Calculated properties

At the PBEsol+D3 level, Mg3ZnS4 [P-43m] shows a median energy of the optical transitions of 6.653 eV.
According to r2SCAN, Cd₄SeTe₃ [R3m] has a median energy of the optical transitions of 4.805 eV.
According to HSE12s, Cd₂Cs₂LaS₆Sc [C2/m] (1/1 SL) has a median energy of the optical transitions of 7.200 eV.
At the HSE06 level, Ga₂SSe₂ [I4₁md] shows a median energy of the optical transitions of 6.779 eV.
At the r2SCAN level, rutile TiO2 [P42/mnm] shows a median energy of the optical transitions of 5.184 eV.
At the HSE06 level, CCdN₂ [R-3m] shows a median energy of the optical transitions of 8.485 eV.
According to G0W0+BSE, cubic perovskite AlO₃Y has a median energy of the optical transitions of 8.806 eV.
At the HSE06 level, BrClH₂O₂PbSr [P3m1] (2/2 SL) shows a median energy of the optical transitions of 8.742 eV.
At the DD-r²SCANH level, YZnAsO [P4/nmm] shows a median energy of the optical transitions of 4.964 eV.
At the HSE06+D3(BJ) level, GeSSe [P-4m2] (2/2 SL) shows a median energy of the optical transitions of 6.423 eV.
According to r²SCAN+rVV10, Ga₂S₂Te [I4₁md] has a median energy of the optical transitions of 5.606 eV.
At the PBEsol level, KO₂Sc [P6₃/mmc] shows a median energy of the optical transitions of 8.253 eV.
At the r2SCAN level, CuScS2 [I-42d] shows a median energy of the optical transitions of 4.025 eV.
At the PBEsol level, AuC₂Rb [P4/mmm] shows a median energy of the optical transitions of 4.714 eV.
According to HSE06+BSE, cubic KO₃Ta has a median energy of the optical transitions of 6.163 eV.
According to evGW0@r²SCAN, Al₂Br₂SSe [Pm] has a median energy of the optical transitions of 9.516 eV.
According to mBJ, O₄SiSn [Cmmm] has a median energy of the optical transitions of 12.86 eV.
According to PBEsol+D3(BJ), AlSb [P4₂/mnm] has a median energy of the optical transitions of 3.524 eV.
At the HSE06 level, K₂Na₂PoTe [P4mm] (1/1 SL) shows a median energy of the optical transitions of 5.327 eV.
At the mBJ level, FMgPSr [P4/nmm] shows a median energy of the optical transitions of 5.601 eV.
At the HSE06 level, Ca₂N₃P [Cmc2₁] shows a median energy of the optical transitions of 9.264 eV.
At the DD-PBE0 level, AsB₂P [P-4m2] (2/2 SL) shows a median energy of the optical transitions of 6.611 eV.
According to r²SCAN-L, MgTe [Fm-3m] has a median energy of the optical transitions of 4.675 eV.
According to CAM-B3LYP, Al₂BrClSSe [Pm] (2/2 SL) (remark: doubtful: the k-mesh, or the interpolation on it, may be too coarse) has a median energy of the optical transitions of 12.08 eV.
According to r2SCAN, GeSi [P2₁] (4/4 SL) has a median energy of the optical transitions of 2.874 eV.
According to r2SCAN, Cs₃Rb₃Se₅Te [P31m] (1/1 SL) has a median energy of the optical transitions of 6.017 eV.
According to rSCAN, AuLaO₃ [Ama2] has a median energy of the optical transitions of 6.471 eV.
According to SCAN, scheelite-type O₄SiZr has a median energy of the optical transitions of 9.847 eV.
According to PBEsol, KNaPo [P4/nmm] has a median energy of the optical transitions of 4.026 eV.
At the HSE06+BSE level, wurtzite-derived Mg₂N₃P shows a median energy of the optical transitions of 8.591 eV.
According to HLE16, GaInPSb [P222₁] has a median energy of the optical transitions of 3.446 eV.
According to r²SCAN+D3(BJ), ZrSnS4 [C2/m] has a median energy of the optical transitions of 5.041 eV.